First-principles data

Within r2SCAN, CoIr2Ni5Si8 (cobalt iridium nickel silicide) [Pm, monoclinic] is found to have a density of electronic states g(E) within roughly 0.4 eV on either side of the Fermi level of 0.272 states/eV per atom.
Within GFN1-xTB (tight binding), Sn3Si2Ge5 [R3m, rhombohedral] is found to have a Hill-averaged shear modulus G_H of 22.98 GPa, an isotropic Young's modulus in the Voigt–Reuss–Hill (VRH) scheme of 61.82 GPa, a C11 of 97.15 GPa, a C12 of 50.78 GPa, a C13 of 47.81 GPa and a C33 of 111.9 GPa.
Cd4Te3S [P-43m, cubic] was studied in HSE06@PBE, where its calculated bandgap equals 1.19 eV.
Sc3Al2N5 (scandium aluminum nitride) [Immm, orthorhombic] was studied in LDA, where its electron effective mass equals 0.31 m_0.
The (111) surface of L12 TaCo3 [Pm-3m] (4.1 Å film) was studied in PBEsol, where its density of electronic states g(E) within roughly 0.2 eV on either side of the Fermi level equals 1.875 states/eV per atom.
A (001)-oriented surface of titanium monoselenide (TiSe) [Pnma, orthorhombic] (film thickness 6.2 Å) was studied in r2SCAN, where its density of electronic states g(E) within roughly 0.2 eV on either side of the Fermi level equals 0.774 states/eV per atom.
Within PBE, a (100)-oriented surface of CuNbO3 (copper niobium oxide) [C2/m, monoclinic] (film thickness 5.1 Å) is found to have an E_vac − E_CBM of 4.16 eV.
A neutral Y vacancy in YB6 [Pm-3m] (28-atom cell, B-rich) was studied in PBEsol, where its energy of formation equals 0.56 eV.
Within PBEsol, Sc substituting for Y (18-fold site) in YNi4B [P6/mmm] (16.7% Sc) is found to have an a of 4.892 angstrom, a c-axis length of 6.863 angstrom, a mean dopant-site bond length (CN = 18) of 2.809 angstrom and a per-atom volume change ΔV/V_0 of -1.017 %.
A (010)-oriented surface of MgSn2O3 (magnesium tin oxide) [P2_1/m, monoclinic] (film thickness 4.0 Å) was studied in PBE0@PBE, where its E_vac − E_CBM equals 1.79 eV.
Within PBEsol, spinel ZnSc2O4 is found to have a formation energy per atom of -3.00 eV per atom.
The neutral O interstitial in CrNbC2 (chromium niobium carbide) [R-3m, rhombohedral] (calculated in a cell of 28 atoms) was studied in r2SCAN+rVV10, where its density of electronic states g(E) within roughly 0.4 eV on either side of the Fermi level equals 0.359 states/eV per atom, its spin polarisation near the Fermi level equals 17.79 %, its net spin magnetisation per cell equals 13.14 μ_B and its largest atomic spin magnetic moment equals 2.179 μ_B.
CuPt-ordered AlInP2 was studied in PET-OMat-S+D3(BJ) (machine-learned potential), where its atomic volume equals 22.8 Å3/atom.
The (11-20) surface of Sr2NI [R-3m] (4.0 Å film) was studied in PBEsol, where its average nearest-neighbor distance ⟨d_NN⟩ equals 2.614 angstrom, its slab thickness d between the centres of the outermost atoms equals 2.826 angstrom and its smallest interatomic separation equals 2.357 angstrom.
The neutral C vacancy in Ge3Si2C [P3m1, trigonal] (calculated in a cell of 24 atoms) was studied in GFN1-xTB (tight binding), where its density of electronic states g(E) within roughly 0.4 eV on either side of the Fermi level equals 0.265 states/eV per atom.
AgTeSe2 [I4/mmm, tetragonal] was studied in PBEsol, where its formation energy per atom equals -0.02 eV per atom.